zirconium niobium molybdenum nitride (Zr3Nb2MoN6) (space group No. 156), Nb-site Ta (Ta_Nb) (site 2 of 2), substituted fraction x = 1/8
functional: r2SCAN+SOC
DOS within ~0.4 eV of EF: 0.385 states/eV per atom

intermetallic Mg6CuGa (space group No. 38)
functional: DFT (r2SCAN)
DOS within ~0.4 eV of EF: 0.307 states/eV per atom

MgCdSSe (space group P4/mmm)
functional: DFT (PBEsol)
DOS within ~0.4 eV of EF: 0.147 states/eV per atom

intermetallic Sc3TiIr4 (space group No. 123), neutral vacancy on the Ir sublattice (V_Ir) (next to 6 Ir, 4 Sc and 4 Ti), supercell of 32 atoms
functional: DFT (r2SCAN)
DOS within ~0.4 eV of EF: 0.454 states/eV per atom

lanthanum bismuth telluride (La2BiTe) (space group No. 166), Te-site Se (Se_Te), substituted fraction x = 1/7
functional: BLYP
DOS within ~0.4 eV of EF: 0.531 states/eV per atom

intermetallic SrPtAl6 (space group No. 123), neutral vacancy on the Pt sublattice (V_Pt), supercell of 32 atoms
functional: DFT (PBEsol)
DOS within ~0.4 eV of EF: 0.308 states/eV per atom

intermetallic Pd3Ag5 (space group No. 65), neutral vacancy on the Pd sublattice (V_Pd) (next to 10 Ag and 2 Pd), supercell of 32 atoms
functional: EV93
DOS within ~0.4 eV of EF: 0.365 states/eV per atom

NbWSi3C5 (space group No. 156), C-site N (N_C) (site 4 of 5), substituted fraction x = 1/20
functional: optB86b-vdW
DOS within ~0.4 eV of EF: 0.322 states/eV per atom